First-principles data

gas-phase dissociative ionization e⁻ + HfF3(NMe2) → HfF2(NMe2) + F⁺ + 2 e⁻ by CCSD(T)//ωB97X-D3(BJ) (remark: not checked against measurements) -> thermodynamic energy threshold E_thr at 0 K 24.22 eV